Compound	Space group	System	Theory	Remark	Energy relative to the Pnnm phase [meV/atom]
InS	P63mc	-	r²SCAN	-	309.7
AgAs2	I4/mmm	-	LDA	doubtful: it includes the strain energy of another functional's geometry	49.93
Al2SiO5	Cmcm	-	PBEsol	-	74.07
FeSb2	Pnnm	started as Pnn2	r²SCAN	-	0.00
indium monoselenide (InSe)	Pnnm	initial symmetry P21/c	r²SCAN	doubtful: it includes the strain energy of another functional's geometry	-0.14
PtGe2	P6/mmm	-	LDA	doubtful: it includes the strain energy of another functional's geometry	637.4
cobalt ditelluride (CoTe2)	P6_3/mmc	-	SevenNet-l3i5 (machine-learned potential)	doubtful: it includes the strain energy of another functional's geometry	130.8